First-principles data

Compound	System	Method	Remark	Mixing energy relative to isostructural Sn4S5Se3 and Ge4S5Se3 sheets [meV per atom]
ordered Sn0.25Ge0.75S1.25Se0.75	2D form	HSE06	doubtful: it includes the strain energy of another functional's geometry	14.18